We ran r2SCAN meta-GGA on the Σ41 (540)[001] symmetric tilt grain boundary in bcc W (remark: this method missed its lab check) and found that its interfacial energy of the grain boundary is 1.947 J/m^2 and its excess volume per unit area is 0.15 Å. When the Σ73 (11 -3 4)[11-2] symmetric tilt grain boundary in bcc Mo is calculated with r2SCAN meta-GGA (remark: this method missed its lab check), the interfacial energy of the grain boundary is 2.168 J/m^2 and the excess volume per unit area is 0.26 Å.